Calculated properties

## YCuTe2 (space group P3m1, #156), Y_Cu
r²SCAN+rVV10 with HSE06 band edges results
remark: further charges may be stable
emission width at 300 K (hole capture at charge +1): 0.23 eV

## anti-CdI2-type Ti2O (space group P-3m1), dilute Cu solute
r²SCAN results
remark: it replaces Ti; with a chemical potential of -0.33 eV for the replaced atom
heat of solution from its element: 1.60 eV

## InSe (space group C2/m, #12)
r²SCAN+rVV10 results
calculated layer band gap: 2.07 eV
calculated layer least direct gap: 2.44 eV

## MgGeN2 (space group Cm, #8), V_N, 2a site (0.44, 0, 0.8), in equilibrium with the host's decomposition products
r²SCAN with HSE06 band edges results
remark: further charges may be stable
formation energy with Fermi level in mid gap: 1.17 eV

## La2CuS4 (space group P21/c), (001) surface, ending in S over La
r²SCAN results
tensile surface stress averaged over directions: 0.2 N/m

## Hf2RhIrAs2 (space group Pm), interstitial H, in the growth that favours it most
r²SCAN with HSE06 band edges results
formation energy with Fermi level at valence band top (charge +1): 1.20 eV
formation energy with Fermi level at valence band top (charge 0): 1.76 eV
formation energy with Fermi level at valence band top (charge -1): 2.72 eV

## Ruddlesden–Popper Sr3V2O7 (space group I4/mmm)
r²SCAN+U results
volume: 12.6 Å³/atom

## Hg5O4Cl2 (space group Ibam), (130) surface, ending in Cl over HgO2
r²SCAN results
tensile surface stress averaged over directions: 0.6 N/m

## GeNb2O6 (space group Cc, #9), Cl_O, position 4a, x/a = 0.06, y/b = 0.08, z/c = 0.29
r²SCAN with HSE06 band edges results
remark: further charges may be stable
zero phonon line (hole capture at charge 0): 2.26 eV
relaxation energy (hole capture at charge 0): 0.56 eV
mean phonon energy (hole capture at charge 0): 77 meV
lower bound on the Huang Rhys factor (hole capture at charge 0): 7.3
classical barrier to nonradiative capture (hole capture at charge 0): 1.30 eV
emission peak if radiative (hole capture at charge 0): 1.70 eV

## wurtzite AlN (space group P63mc), Mg on Al's site next to a vacancy of Al
HSE results
remark: Mg_Al–v_Al can rearrange into a lower defect; another spin is within 0.1 eV
net spin moment (charge 0): 2 μB
net spin moment (charge -1): 3 μB

## AgCuCdSiSe4 (space group I-4, #82), In_Cd
r²SCAN with HSE06 band edges results
unpaired electrons (charge +1): 0.00
unpaired electrons (charge 0): 1

## α-PtO2 (space group P63mc, #186), N_O, Wyck. 2b, frac. coords. 1/3 2/3 0.39
r²SCAN+rVV10 with HSE06 band edges results
emission width at 300 K (hole capture at charge -1): 0.36 eV